First-principles data

HSE06-D3(BJ)//r2SCAN+rVV10 predicts that the reaction Mo(cht)(CO)3 → Mo(cht)(CO)2* + CO (Mo(cht)(CO)3 = tricarbonyl(cycloheptatriene)molybdenum) at a full inhibitor layer of bis(dimethylamino)dimethylsilane (bound by SiMe2(NMe2)2 + H* → SiC4H12N* + C2H7N; 2.1 per nm²), less one molecule per cell, on amorphous SiO2 with 4.1 OH per nm² (1.45 nm² cell) (remark: not checked against measurements; one patch of a glass that a learned potential made; the reference layer relaxed to a lower form; the separated products may be too high; the slab has a lower form) has a net reaction energy with reactants and products at infinite separation of 1.36 eV.
optB88-vdW//rev-vdW-DF2 predicts that NH2* → NH* + H* over Mo(110) with a NH precoverage of 12.5 per nm² (slab area 1.12 × 10⁻¹⁴ cm² per cell) (remark: not checked against measurements; the layer rearranges into a higher form than its reference, and a lower one may exist) has a reaction energy with each species adsorbed separately of -0.30 eV.
r2SCAN+rVV10 predicts that the reaction [C2H5O]* + MoO2Cl2 → Cl* + [C2H5O]MoO2Cl at a full inhibitor layer of ethanol (bound by EtOH + OH* → C2H5O* + H2O; 5.4 per nm²) on amorphous Al2O3 with 7.2 OH per nm² (1.11 nm² cell) (remark: not checked against measurements; one patch of a glass that a learned potential made; the slab has a lower form) has a reaction energy to the adsorbed products, relative to the separated reactants of -0.77 eV.
ωB97M-V//r2SCAN+rVV10 predicts that the reaction H(g) + H* → H2(g) (abstraction by a radical) at a surface Si atom on H-covered Si(001)-2×1, strained by −1.5% in its plane (slab model with a 2.29 nm² lateral cell) (remark: not checked against measurements) has a net reaction energy including product desorption, from separated reactants to separated products of -0.98 eV, an energy of the adsorbed products relative to the separated reactants, before desorption of -1.01 eV and a desorption energy E_des (gaseous product) of 0.03 eV.
rev-vdW-DF2//r2SCAN+rVV10 gives the reaction O-H* + Ru(EtCp)2 → O-Ru(EtCp)* + EtCpH (Ru(EtCp)2 = bis(ethylcyclopentadienyl)ruthenium) on TiN(111), with a full layer of O in the places of the next N, and H on one O in three (0.93 nm² cell) (remark: not checked against measurements) a reaction energy to the adsorbed products, relative to the separated reactants of 0.71 eV, a net reaction energy with reactants and products at infinite separation of 1.05 eV and a desorption energy E_des of the gas-phase product of 0.33 eV.
r2SCAN+rVV10//rev-vdW-DF2 predicts that the reaction Al(hfac)* → Al* + hfac* on Rh(211) (hfac: hexafluoroacetylacetonate) (remark: this method puts whole depositions too far uphill; the slab's lower magnetic state isn't used) has a reaction energy with each species adsorbed separately of 1.06 eV.
HSE06-D3(BJ)//r2SCAN+rVV10 gives the reaction N-H* + Hf(OiPr)4 → N-Hf(OiPr)3* + iPrOH (Hf(OiPr)4 = tetraisopropoxohafnium) at a full inhibitor layer of acetylacetone (enol) (bound by Hacac + NH2* → C5H7O2* + NH3; 3.4 per nm²), less one molecule per cell, on amorphous Si3N4, surface groups: 4.3 NH2/nm² + 4.3 NH/nm² (1.16 nm² of surface per supercell) (remark: not checked against measurements; its edge-sharing tetrahedra may be unusually reactive; one patch of a glass that a learned potential made; the slab has a lower form) a net reaction energy with reactants and products at infinite separation of 1.13 eV.
rev-vdW-DF2 gives H transfer from CH3CH2OH* to Me-amd* to form HMe-amd* and CH3CH2O* on Ir(111) (HMe-amd: N,N'-dimethylacetamidine, Me-amd: N,N'-dimethylacetamidinate) (remark: not checked against measurements) a reaction energy with each species adsorbed separately of 0.24 eV.